Simulation summary

1. cotunnite-type PbBr<sub>2</sub>: r2SCAN with spin-orbit coupling VBM spin splitting (r2SCAN) 0.000 meV, r2SCAN Rashba coefficient α<sub>R</sub> at the valence band maximum 0.00 eV Å, spin splitting at the bottom of the conduction band with the r2SCAN meta-GGA 0.000 meV, Rashba parameter at the conduction band minimum (r2SCAN) 0.00 eV Å, valley splitting at the valence band maximum (r2SCAN) 0.000 meV